At the r2SCAN level, Ti substitution for Cu at the (112)[1-10] symmetric tilt GB in CuAl2 (θ phase) (substituting for Cu 0.2 Å from the boundary plane, one solute atom per 0.83 nm²) (remark: not checked against measurements) shows an energy of the segregated solute minus that of the solute on a substitutional site in bulk CuAl2 of -0.76 eV.